Calculated properties

When polar o-Hf0.5Zr0.5O2 with 6.25% of the cations replaced by Sr and 3.12% of the O sites left vacant as compensation ((111) film at +2% biaxial strain, one quasi-random Hf15Zr15Sr2O62 cell, lowest unconstrained path found for polarization reversal in 32 formula units) is calculated with HSE06 on r2SCAN+rVV10 geometries (remark: not checked against measurements), the switching barrier is 30.1 meV per formula unit.

When antipolar orthorhombic (Pbca) Hf0.5Zr0.5O2 with Ca on 6.25% of the cation sites and compensating vacancies on 3.12% of the O sites (clamped to the polar phase's (111) plane at +2% biaxial strain, in its own lowest orientation, one quasi-random Hf15Zr15Ca2O62 cell) is calculated with HSE06 on r2SCAN+rVV10 geometries (remark: not checked against measurements), the energy relative to the polar Pca21 film is -4.1 meV per formula unit.

When the Fe_{Ga}–F_{O} pair in beta-Ga2O3 (C2/m, no. 12) (charge +1, spin 5/2, on the O site with 3 Ga at a mean 1.91 Å and the Ga site with 6 O at a mean 2.00 Å, about C1 symmetry, nucleus: O with 2 Ga at 1.84 to 1.85 Å and 1 Fe at 1.93 Å, 1.93 Å from the atom with the most spin) is calculated with DD-PBE0 on HSE06 geometries, the isotropic ¹⁷O hyperfine coupling a is -15.1 MHz, the axial ¹⁷O hyperfine coupling b (A∥ = a + 2b) is 1.73 MHz, the quadrupole coupling eQVzz/h of ¹⁷O is 5.73 MHz and the net spin on the atom (in its Voronoi cell) is 0.123 electrons.

We ran RPBE ΔSCF on r2SCAN+rVV10 geometries on an F atom (bonded to Si) of intact adsorbed SiF4 on structurally distorted (100)-oriented cubic TaN with a bare surface (coverage 0.65 per nm²) (remark: not checked against measurements; the thin slab distorts; the surface is metastable, as it has a lower form; partly dissociated, with a bond stretched by over 18%; the slab is probably too thin, so it may be 0.4 eV off) and found that its core-level F 1s binding-energy shift (relative to F bonded to Si in gaseous SiF4, after adding the adsorbate-free surface's work function) is -5.18 eV.

We ran LAK on r2SCAN geometries on an O atom (bonded to 2 Ga and 2 Zn; 3.38 Å from the defect) at interstitial H (charge -1; as a hydroxyl; nearest metals Ga at 2.4 Å, Ga at 2.5 Å, Zn at 2.8 Å, Ga at 2.9 Å and Ga at 3.0 Å) in amorphous GaZnO_x (Ga/Zn = 5/1) (remark: such values missed their lab check; a learned potential made the glass; metals trap two of the electrons; includes a lasting rearrangement of the glass; the sign means little, as η is near 1) and found that its quadrupole coupling C_Q of ¹⁷O is 3.04 MHz.

We ran DFT-PBEsol on HfO2, tetragonal, S.G. P42/nmc, cation sites 6.25% Y and 6.25% Ta (clamped to the polar phase's (001) plane at -2% biaxial strain, in its own lowest orientation, one quasi-random Hf28Y2Ta2O64 cell) (remark: the same calculation in r2SCAN+rVV10 missed its lab check; the tetragonal cell is distorted, and is tetragonal only on average) and found that its energy relative to the polar Pca21 film is 36.6 meV per formula unit.

When Si on P's site in zinc-blende GaP (F-43m) (net spin 1 μB at charge 0 and 0 μB at charge -1) is calculated with HISS (remark: such values missed their lab check), the vertical emission energy if radiative (electron capture at charge 0) is 1.96 eV and the vertical photoionization energy (hole release from charge 0) is 0.58 eV.

We ran DFT-PBEsol on 60° dislocations with b = 1/2⟨110⟩ in Pt (Fm-3m, no. 225) (Burgers vector 1/2⟨110⟩, line along ⟨110⟩, glide plane (111), dipole array with cores 22 Å apart) (remark: not checked against measurements; includes a splitting whose width the cell sets) and found that its core energy (core radius b) is 0.112 eV/Å.

When an O atom (bonded to 1 In and 3 Ga; 3.91 Å from the defect) at interstitial H (charge -1; as H on metal; nearest metals In at 1.9 Å, In at 2.0 Å, In at 2.7 Å, In at 2.9 Å and In at 3.5 Å) in amorphous In-Ga-Zn oxide (In:Ga:Zn = 4:1:1) is calculated with LAK on r2SCAN geometries (remark: such values missed their lab check; a learned potential made the glass; usually not the lowest form at this charge), the quadrupole coupling C_Q of ¹⁷O is -3.26 MHz.

We ran HISS on a Ge dangling bond bonded to two Si atoms and one Ge atom near the interface between SiO2 and fully relaxed Si0.5Ge0.5(001) (0.5 Å into the Si0.5Ge0.5 from interface 2, total charge 0, reaction: Ge-H + NH3 → Ge-NH2 + H2) (remark: one path at one site in one model; the bonds that change differ from those named; an end point may not be fully relaxed; not checked against measurements) and found that its forward barrier is 1.63 eV, its reverse barrier is 0.36 eV and its reaction energy (final less initial state) is 1.28 eV.

We ran hybrid DFT (HSE06) on the C_{i}–Ga_{Si} pair in 4H-SiC (4H polytype, charge 0, spin 1/2, on the quasi-cubic site of Si, about Cs symmetry, nucleus: Si with 4 C at 1.79 to 1.86 Å, 1.79 Å from the atom with the most spin, mean of 2 alike) and found that its net spin on the atom (in its Voronoi cell) is 0.052 electrons, its net s spin on the atom (in its PAW sphere) is 0.009 electrons, its net p spin on the atom (in its PAW sphere) is 0.031 electrons and its net d spin on the atom (in its PAW sphere) is 0.005 electrons.

When the Ga_{Al}–Ga_{Al} pair in sapphire (Al2O3) (charge -1, spin 1/2, about C1 symmetry, nucleus: Ga with 6 O at 1.86 to 2.12 Å, part of the defect, 2.85 Å from the atom with the most spin) is calculated with hybrid DFT (HSE06) (remark: this charge is never the stable one; the isotropic part lacks core polarization), the principal ⁶⁹Ga hyperfine value (smallest in size) is 28.1 MHz, the principal ⁶⁹Ga hyperfine value (middle in size) is 28.5 MHz and the principal ⁶⁹Ga hyperfine value (largest in size) is 29.0 MHz.

When the recoil ejection of Cu from the surface of H-modified Cu(111) (4.6 H nm⁻² added to the bare surface) (kick along the outward normal to the Cu atom, which has 9 Cu-Cu and 2 Cu-H bonds to the surface and lies 0.91 Å below the highest atom, 0.66 nm² cell at 0 K, one trajectory after a recoil of 5.359 eV) is calculated with r2SCAN molecular dynamics, the gain in potential energy (at 13.99 fs) is 0.27 eV, the gain in potential energy (at 27.19 fs) is 0.76 eV, the gain in potential energy (at 40.39 fs) is 1.47 eV, the gain in potential energy (at 55.79 fs) is 2.38 eV, the gain in potential energy (at 73.39 fs) is 3.34 eV and the gain in potential energy (at 97.59 fs) is 4.34 eV.

When the (01-11) surface of hexagonal (P-3m1) La2O3 (with water at a chemical potential of -1.0 eV from a free molecule's energy at 0 K, lowest termination found) is calculated with r2SCAN+rVV10 (remark: this method missed its lab check), the surface energy is 0.55 J/m².

When the Y_{Ti}–Y_{Ti} pair in anatase TiO2 (charge -1, spin 1/2, about C1 symmetry, nucleus: Ti with 6 O at 1.84 to 2.05 Å, 2.05 Å from the atom with the most spin) is calculated with hybrid DFT (HSE06), the net p spin on the atom (in its PAW sphere) is -0.003 electrons and the net d spin on the atom (in its PAW sphere) is -0.026 electrons.

When the reaction 3 Mo(C6H6)2(g) + SiHCl3(g) + H2(g) → Mo3Si(s) + 6 C6H6(g) + 3 HCl(g) is calculated with rev-vdW-DF2 (remark: this method missed its lab check, putting depositions too far uphill), the electronic reaction energy is -3.44 eV, the reaction free energy with each gas at 1 bar (200 °C) is -6.39 eV, the reaction free energy with each gas at 1 bar (300 °C) is -7.00 eV and the reaction free energy with each gas at 1 bar (400 °C) is -7.61 eV.

We ran LAK on r2SCAN geometries on a Zn atom (bonded to 4 O; 3.80 Å from the defect) at interstitial H (charge -1; as H on metal; nearest metals Zn at 1.6 Å, Zn at 1.8 Å, Ga at 3.1 Å, Ga at 3.2 Å and Zn at 3.3 Å) in amorphous GaZnO_x (Ga/Zn = 1/1) (remark: such values missed their lab check; a learned potential made the glass; usually not the lowest form at this charge) and found that its quadrupole coupling C_Q of ⁶⁷Zn is 22.4 MHz.

We ran DD-r2SCAN on interstitial Fe in monoclinic HfO2 (P21/c) (net spin 2 μB at charge 0 and 1 μB at charge -1) (remark: a lower electronic state was found; the host also self-traps holes; such values missed their lab check) and found that its vertical emission energy if radiative (hole capture at charge -1) is 4.92 eV.

When the P_{In}–Cd_{In} pair in ZB InP (charge +1, Cs symmetry, local vibrational mode: the 9th highest of 9 found about its light atoms, in a phonon gap) is calculated with DFT (r2SCAN) (remark: further local modes may be missing), the share of the mode's kinetic energy (on a nearby Cd) is 0.03.

When the gas-phase ligand-exchange reaction ScBr3 + SiCl(CH3)3 → ScBr2Cl + SiBr(CH3)3 is calculated with ωB97X-D3(BJ), the Sc-Br distance (reacting bond in the first reactant) is 2.41 Å, the Sc-Br Mayer bond order (reacting bond in the first reactant) is 1.12, the Hirshfeld charge on the Sc in the first reactant is 0.59 e, the Si-Cl distance (reacting bond in the second reactant) is 2.08 Å, the Si-Cl Mayer bond order (reacting bond in the second reactant) is 1.09 and the Hirshfeld charge on the Si in the second reactant is 0.39 e.

We ran RPBE//r2SCAN+rVV10 on the etch step (*O)2(*S)SiF + HF(g) + NH3(g) → (*O)2SiF2 + *SH + NH3(g) (HF breaking the Si-S back bond, with NH3 as the proton's relay; S in place of one of the site's O neighbours) on (101) surface of α-cristobalite SiO2 with a single-silanol density of 4.9 nm⁻² (1.63 nm² cell) (remark: r2SCAN+rVV10 missed its lab check on barriers) and found that its transition-state energy (relative to the separated reactants) is 0.44 eV and its reverse barrier (from the adsorbed products) is 0.31 eV.

When rutile TiO2 with 1 Ga for Ti and 1 Sb for Ti in 16 formula units (lowest arrangement found, stress-free, space group Fmm2, the ideal rutile cell's axes a ≤ b) is calculated with DFT (LDA) (remark: not checked against measurements; the cell is polar, so this may be a frozen ferroelectric's response; undoped rutile TiO2 comes out much too soft; includes local shifts around the defects), the ionic polarization from formal charges is 1.4 μC/cm².

When interstitial hydrogen in amorphous indium tin zinc oxide (In:Sn:Zn = 4:1:1) is calculated with r2SCAN + transition-state theory (remark: a learned potential made the glass; the activation energy is too high, to judge by measurements on In-Ga-Zn oxides), the standard deviation over samples of the activation energy of the defect's diffusivity (charge +1, 100 to 400 °C) is 0.15 eV.

When the aqueous cleavage of the Si-Si bond of SiH(SiH3)2-SiH3 (a cluster model of silicon) by OH⁻ (no further explicit waters, etchant at 1 mol/L, associative path) is calculated with DLPNO-CCSD(T)/CBS//B3LYP-D4 plus ωB97M-V/SMD solvation (remark: this method missed its lab check; the change with temperature is unreliable; with so few waters the barrier may be far off), the log10 of the Eyring rate per bond in s⁻¹ (80 °C, 1 mol/L of etchant) is 6.9.